## cubic boron nitride (space group F$\bar{4}$3m, no. 216), magnesium-magnesium pair (Mg$_{B}$–Mg$_{B}$), charge -1, spin 1/2, about C2v symmetry, nucleus: B with 4 N at 1.51 to 1.58 Å, 2.95 Å from the atom with the most spin, mean of 4 alike
DFT-HSE06 results
remark: in a test radical the isotropic part was over 25% off the all-electron value
smallest-magnitude ¹¹B A-tensor principal component: -2.94 MHz
intermediate-magnitude principal value of the ¹¹B hyperfine tensor: -4.32 MHz
¹¹B hyperfine tensor eigenvalue of largest magnitude: -5.30 MHz
core polarisation term of the ¹¹B isotropic HFCC: 0.46 MHz